{"compound": "cubic nickel", "space_group": "Fm-3m", "system": "step along [010] on the (100) surface, no reconstruction, monolayer-high, from the (501) vicinal surface with 8.7 Å wide terraces", "method": "LDA on rescaled PBEsol geometries", "remark": "such dipoles came out smaller than the few measured ones", "step dipole moment per repeat unit (positive when it reduces the work function) [D]": 0.184}